Calculated properties

When an isolated pair of neutral C and Sr atoms (lowest electronic state found, relative to the separate atoms) is calculated with scalar-relativistic PBE0 (remark: not checked against measurements), the interaction energy (0.9 Å apart) is 67.94 eV, the interaction energy (1 Å apart) is 40.67 eV, the interaction energy (1.1 Å apart) is 24.37 eV, the interaction energy (1.2 Å apart) is 14.68 eV, the interaction energy (1.3 Å apart) is 8.841 eV and the interaction energy (1.4 Å apart) is 5.217 eV.

We ran r²SCAN on an O atom (bonded to 3 In and 1 Zn; 3.48 Å from the defect) at an O vacancy holding one H (charge +1; as H on metal; the missing O was bonded to 2 In and 1 Zn; nearest metals In at 2.1 Å, In at 2.1 Å, Zn at 2.2 Å, In at 3.2 Å and Zn at 3.2 Å) in amorphous In-Ga-Zn-O (In:Ga:Zn = 5:1:3) (remark: such values missed their lab check; a learned potential made the glass) and found that its quadrupole coupling C_Q of ¹⁷O is -1.01 MHz and its field-gradient asymmetry η is 0.11.

We ran r2SCAN ΔSCF on r2SCAN+rVV10 geometries on a C atom (bonded to O and Co; C-O 1.14 Å, C-Co 1.75 Å) of intact adsorbed Co(CO)3(NO) on clean CoSi2(111) surface with Si–Co–Si trilayer termination (coverage 0.91 × 10¹⁴ cm⁻²) (remark: its lab check passed, but had no case like this; at best metastable, as a reacted form is lower) and found that its core-level C 1s binding energy (from the Fermi level, calibrated to one measured line) is 286.50 eV.

When one Ru atom on an unsupported 1H-MoS2 monolayer in which a single Mo is replaced with Re is calculated with HSE06+rVV10 on r2SCAN+rVV10 geometries (remark: not checked against measurements), the barrier to pass through the sheet from where it lands is 2.69 eV.

When the reaction Al(EtCp)* → Al* + (EtCp)* on Al/Ni-terminated NiAl(110) is calculated with r2SCAN+rVV10//rev-vdW-DF2 (remark: the same calculation in rev-vdW-DF2 missed its lab check), the activation barrier from the adsorbed reactant is 2.10 eV and the energy of the transition state relative to the gas-phase reactant is -0.97 eV.

We ran RPBE//rev-vdW-DF2 on Cp adsorbed on N-terminated ε-TaN(10-11) (remark: the same calculation in rev-vdW-DF2 missed its lab check) and found that its formation energy (against CH4(g) and H2(g)) is 5.63 eV.

When Zr-doped rutile TiO2 (6 Zr replacing Ti in 8 formula units) (SQS, no configurational averaging, zero stress, space group: Cm, axes: ideal rutile cell, a ≤ b) is calculated with PBEsol on r2SCAN+rVV10 geometries (remark: not checked against measurements), the mean Born effective charge of Ti along a is 5.51 e, the mean Born effective charge of Ti along b is 5.52 e, the mean Born effective charge of Ti along c is 6.49 e, the mean Born effective charge of Zr along a is 5.62 e, the mean Born effective charge of Zr along b is 5.62 e and the mean Born effective charge of Zr along c is 6.73 e.

When KNi2In9 in P6/mmm (crystal structure from r2SCAN) is calculated with PBEsol + Boltzmann transport with a constant mean free path (remark: the same calculation in r2SCAN missed its lab check), the apparent carrier density from the size of the mean Hall coefficient at 295 K is 6.22 ×10²² cm⁻³ and the Hall mobility at 295 K per nm of mean free path is 0.454 cm²/(V s).